Computed values

orthorhombic AlCu₂ (Cmmm, no. 65) by HSE06 hybrid DFT (remark: doubtful: it relaxed to a cell whose proportions differ from the given one's by over 8%) => formation energy -0.21 eV/atom; vs expt.: AlCu2 (phase not stated): formation enthalpy = -16.5 kcal/mol (298 K)